First-principles data

When tetragonal ordered Mg0.6Hg0.4Se (space group I-4m2) (+1.5% biaxial strain parallel to (001)) is calculated with HSE06, the theoretical minimum direct energy gap is 1.452 eV, the total energy per atom referenced to zero strain is 1.964 meV per atom and the avg. in-plane stress (+ = tension) is 0.653 GPa. When orthorhombic C16H8Te3 (space group P2_12_12_1) is calculated with PBE0-1/3, the theoretical minimum direct energy gap is 4.012 eV. When rhombohedral AlIn5YN7 (space group R3m) (+1% biaxial strain parallel to (0001)) is calculated with GW (G0W0 from PBEsol), the theoretical minimum direct energy gap is 1.107 eV. When MgCd2Zn2O5 (space group I-4m2) (+1.6% biaxial strain in the (001) plane) is calculated with r2SCAN, the theoretical minimum direct energy gap is 0.869 eV.